Computed values

Within DFT (PBEsol), AsTe [F-43m] is found to have an electronic DOS in a window of about ±0.2 eV centered on the Fermi energy of 0.695 states/eV per atom, an average vF of 7.047 10⁵ m/s and an energy relative to the rock-salt phase of 401.5 meV/atom.

Pb4As [I4/mmm] (+1.5% shear strain between [100] and [001]) was studied in DFT (LDA), where its electronic DOS in a window of about ±0.2 eV centered on the Fermi energy equals 0.488 states/eV per atom, its total energy per atom referenced to zero strain equals 0.342 meV/atom and its tangential stress equals 0.302 GPa.

ZrSn3S7Te [R3m] was studied in DFT (PBE) (remark: doubtful: the gap is so narrow that the bands may be inverted), where its hole effective mass mh* harmonically averaged over directions equals 0.932 m0.

LuSc2CoSi3 [C2/m] was studied in DFT (PBE), where its E_form equals -0.82 eV per atom.

WMoS2Se2 [P3m1] (-3% biaxial strain in the (0001) plane) was studied in GFN1-xTB (tight binding) (remark: doubtful: it relaxed to a cell whose proportions differ from the given one's by over 8%), where its total energy per atom referenced to zero strain equals 20.77 meV/atom and its average of the two in-plane principal stresses (tension taken as positive) equals -6.475 GPa.

LiCuO [Cmcm] was studied in rSCAN, where its calculated energy gap equals 1.08 eV.

Within PBE+D3(BJ), MgSn2ZnO4 [P4/nmm] (at 1 GPa) is found to have a calculated energy gap of 1.38 eV.

Within PET-OMat-S (machine-learned potential), AgPt7 [Fm-3m] is found to have a G_Hill of 55.54 GPa, a VRH Young's modulus of 153.9 GPa, a single-crystal elastic constant C11 of 268.6 GPa, a single-crystal elastic constant C12 of 201.5 GPa and a single-crystal elastic constant C44 of 77.79 GPa.